Calculated properties

| crystal | theory | surface energy [J/m²] | distance to a phase boundary [eV] | segregation energy [eV] |
|---|---|---|---|---|
| Ge in Si(001) under Te at Δμ = −0.51 eV | r2SCAN | 0.615 | 0.77 | -0.00522 |